Calculated properties

Crystal; Space group; measured; Functional; Result
ScZrRhZn; F-43m; -; r2SCAN; "unscreened Drude ħω_p 3.50 eV; lowest bulk plasmon energy 13.89 eV; plasmonic quality factor −ε_1/ε_2 at 633 nm 0.09; solar absorptivity of the opaque material 44 %; VLT (10 nm film) 42 %; avg. Im ε_inter for λ from 800 to 2500 nm 41"
AgInS₂ (silver indium disulfide); R3̄m, rhombohedral; AgInS2 (chalcopyrite, I-42d): refractive index 2.5; r²SCAN shifted to the HSE06 gap; "refractive index n (λ → ∞) 2.47; high-frequency dielectric constant 6.12; refractive index at 589 nm 2.65; optical birefringence (λ → ∞) 0.179; birefringence at a wavelength of 589 nm 0.175; direct absorption edge (α = 1 μm⁻¹) 2.85 eV"
La₂SiO₅ (lanthanum monosilicate); C2/c, monoclinic; -; r2SCAN; "m*_DOS (electrons) 1.1 m_e; conduction-band effective DOS at 300 K 2.9e+19 cm^-3; energy separation to the next conduction band 0.04 eV; hole mass 5.8 m_e; m_h* (DOS) 6.4 m_e; effective valence band density of states (300 K) 4.1e+20 cm^-3"
KCuHfSeS2; Cmcm; -; r2SCAN; "a-axis hole mass m_h,a 0.26 m_e; c-axis hole mass m_h,c 0.72 m_e"
AlMoF₆; Fm3̄m, cubic; -; r²SCAN+U shifted to the HSE06 gap; "direct absorption edge (α = 10 μm⁻¹) 8.08 eV; direct absorption coefficient at 589 nm 0.00 per μm; maximum theoretical PV efficiency for a 0.5-micrometer-thick absorber (direct absorption only) 0.0 %"
NaTl₃Cu₄Te₂O₁₂; C2/m, monoclinic; -; HSE06; "largest sphere-integrated Cu moment magnitude 0.73 Bohr magnetons; largest sphere-integrated O moment magnitude 0.13 Bohr magnetons"
CmCoH₆; R3̄m, rhombohedral; -; r2SCAN; "unsigned quadrupole coupling constant (QCC) of H 0.074 MHz; maximum hydrogen nuclear quadrupole resonance (NQR) frequency 0.063 MHz"
Ti2Ni2Ir2ZnAl; P-4m2; -; r2SCAN; "wavelength of the dip in R(λ) 410 nm; reflectance at the dip 48 %"